DFT results

Formula, Space group, Case, Functional, Result, experiment
Pd2RhCa3Sr3, P-62m, (10-10)-oriented surface, r2SCAN, work function 2.45 eV, -
In8ZnMg3S16, Pm, -, an optimally tuned hybrid with spin-orbit coupling, calculated band gap 2.44 eV, -
beta-Ca3N2, -, -, r2SCAN, formation energy -0.94 eV/atom, Ca3N2 (hexagonal): formation enthalpy = -432 kJ/mol
SnMgLi2Se4, I-4, (112)-oriented surface, r2SCAN+rVV10, surface energy 0.65 J/m2, -
V4Cu2O11, C2/m, -, HSE06, volume 18.0 Å³/atom, -
Zr4C3As, P63/mmc, (0001) surface, r2SCAN, surface energy 1.91 J/m2, -
WMgN2, R3m, H interstitial (H_i), "the study of a defect (r2SCAN, against HSE06's band edges)", "defect's formation energy in mid-gap, under the growth that favours it 3.51 eV", -
AlAu2O2, P-3m1, (10-10)-oriented surface, r2SCAN, work function 5.91 eV, -
Rh3Cu, P4/nmm, -, r2SCAN, bulk modulus 243 GPa, -
Hf3Li2N4, R-3m, -, PBEsol, calculated band gap 0.00 eV, -
AlHfLi2, F-43m, -, r2SCAN, formation energy 0.09 eV/atom, -
NiSc, Pm-3m, "(221)-oriented surface, spin polarisation off", r2SCAN, work function 3.37 eV, -